{"formula": "SnHf3Se2Te6", "sg": "P3m1", "xc": "rev-vdW-DF2", "density ρ [g/cm^3]": 7.510, "⟨d_NN⟩ [Å]": 2.862, "lattice parameter a [Å]": 3.856, "lattice constant c [Å]": 27.10, "average Sn-site bond length (6 nearest neighbors) [Å]": 2.935}
{"formula": "rhombohedral Li2NbO6Sb", "sg": "R3, No. 146", "xc": "PBEsol", "density ρ [g/cm^3]": 5.168, "⟨d_NN⟩ [Å]": 1.963, "lattice parameter a [Å]": 5.138, "lattice constant c [Å]": 13.69, "average Sb-site bond length (6 nearest neighbors) [Å]": 1.991}